DFT results

We ran optB86b-vdW on r2SCAN geometries on ruthenium diffusion by exchange with a vacancy in ScAl (No. 221) (on the Al sublattice, in a pair with one Al vacancy) (remark: the same calculation in r2SCAN missed its lab check; the whole cell distorts, so it may depend on the cell's size; an upper bound) and found that its extrinsic diffusion activation energy (fixed vacancy concentration) is 2.50 eV.
When magnesium diffusion by exchange with a vacancy in Ti3SiC2 (No. 194) (on the Si sublattice, in a pair with one Si vacancy) is calculated with RPBE on r2SCAN geometries (remark: the same calculation in r2SCAN missed its lab check), the extrinsic diffusion activation energy (fixed vacancy concentration) is 1.13 eV.